Within r²SCAN+rVV10, RbI3 (Pnma) is found to have a volume of 42.8 A^3/atom. Within r²SCAN+rVV10, GeNi3Te2 (No. 194) is found to have a net transport spin polarization along the majority-spin direction of 0.0 %, an rms Fermi velocity of 4.28 10⁵ m/s, a lowest plasma frequency ωp along any direction of 1.92 eV, a ρ0λ of 15.3 10⁻¹⁶ Ω m², a ρλ along the best axis of 11.2 10⁻¹⁶ Ω m² and a resistivity scaling figure of merit ρ0 × λ (worst axis) of 58.6 10⁻¹⁶ Ω m². Within PBE, SrYSn6 (P4/mmm) is found to have a formation energy per atom of -0.42 eV/atom. Experimentally, AlNaO4Si (nepheline, P63) has a formation enthalpy of -2092.8 kJ/mol (298 K). Within PBEsol, AlNaO4Si (No. 82) is found to have a formation energy per atom of -2.77 eV/atom. Within HSE06, Ba3O9RaTa2 (No. 176) is found to have a calculated direct band gap of 5.64 eV. Pb2Se9SnSr6 (No. 8) was studied in HSE06, where its calculated band-gap energy equals 2.27 eV. YRu2B2 (Fddd) was studied in r²SCAN, for the best-conducting or the mean polarisation (remark: above a zero of ε1 at 1.09 eV that is too damped to count), where its energy of the lowest-lying plasmon mode for the most conducting or the mean polarization equals 15.71 eV. La3Sc (Pm-3m) was studied in PBEsol with the coupling to phonons, where its electronic specific heat coefficient γ equals 24.78 mJ/(mol K²). AlBiO6W (No. 143) was studied in HSE06, where its calculated direct band gap equals 3.52 eV. Within HSE06, O2Se (No. 40) is found to have a calculated band-gap energy of 4.90 eV. Within r2SCAN, Ba3O9Ti2Zr (No. 8) is found to have a net spin moment of 0.00 μ_B/atom. Au3Li (No. 139) was studied in PBEsol, where its smallest principal value of the phonon-limited resistivity tensor at 300 K equals 3.91 micro-ohm cm, its ratio of the largest to the smallest principal resistivity equals 1.46, its ρph(77 K) from Ziman's resistivity formula equals 0.98 micro-ohm cm, its relative temperature coefficient of the electron-phonon resistivity, d(ln ρ)/dT, at 300 K equals 0.35 % per K, its τ_Drude(300 K) equals 21.6 fs and its unscreened plasma energy ħω_p calculated with the PBEsol functional equals 6.76 eV. Within r²SCAN, for the best-conducting or the mean polarisation, BaIn4 (No. 139) is found to have an energy of the lowest-lying plasmon mode for the most conducting or the mean polarization of 10.57 eV. ottemannite S3Sn2 (No. 62) was studied in a calculation of effective masses (r²SCAN on HSE06+D3's structure, without spin-orbit coupling), where its splitting between the spin-up and spin-down valence band maxima equals 0.00 eV. Na3PS4 (No. 217) was studied in r²SCAN+rVV10, where its formation energy per atom equals -1.05 eV/atom. Within r2SCAN, CuO2Sc (No. 13) is found to have a theoretical density of 4.78 g/cc, an E_hull (compound itself excluded from the hull) of 54 meV/atom and a cohesion energy of 5.95 eV/atom.